Computed values

Crystal  Case  Theory  Remark  Shift of the electron barrier (positive if the effective work function rises) [eV]
extra N atom at an interstitial site in an m-HfO2(010) stack between TiN(001) electrodes, O-enriched by 3.7 per nm²  1.7 Å from the terminating plane of the electrode at interface 1, density per area 9.4×10¹³ cm⁻²  HSE06  one site in one model; only its sign was checked against measurements  0.09